Calculated properties

Calculations on SnGeO3 [R-3, rhombohedral] with r2SCAN+rVV10 yield a Vzz(Sn) of -24.1 ×10²¹ V/m², a Sn quadrupolar asymmetry parameter ηQ of 0.00, a Vzz(Ge) of 1.63 ×10²¹ V/m², a Ge quadrupolar asymmetry parameter ηQ of 0.00, a size of the Ge NMR quadrupolar coupling CQ of 7.71 MHz and a max. NQR freq. (Ge) of 1.28 MHz.
Calculations on Na4U3RuN8 [R-3m, rhombohedral] with DFT-r2SCAN yield a Vzz(Ru) of -14.6 ×10²¹ V/m², a Ru quadrupolar asymmetry parameter ηQ of 0.00, a size of the Ru NMR quadrupolar coupling CQ of 162 MHz and a max. NQR freq. (Ru) of 48.7 MHz.